First-principles data

Q: What does HSE06 give for Tl₂GeO₃ (Cmc2₁, orthorhombic)?
A: The computed minimum direct band gap is 2.44 eV, the computed fundamental gap including spin–orbit effects is 2.18 eV, the density ρ is 7.15 g cm⁻³ and the signed distance to the hull of all other phases (positive above) is 54 meV/atom.

Task: estimate the r²SCAN result for a (210)-oriented surface of V₃O (P4₂/mnm, tetragonal).
Answer: surface energy γ 2.19 J m⁻²